DFT results

Formula; Case; Theory; Remark; ⁹¹Zr quadrupole coupling constant CQ [MHz]; N↑ − N↓ in the atom's Voronoi cell [electrons]
baddeleyite (ZrO₂); sulfur replacing oxygen, charge +3, spin 1/2, on the O site with 3 Zr at a mean 2.09 Å, about C1 symmetry, nucleus: Zr with 7 O at 2.02 to 2.38 Å, 3.46 Å from the atom with the most spin; r2SCAN on HSE06 geometries; this charge is never the stable one; 35.3; 0.008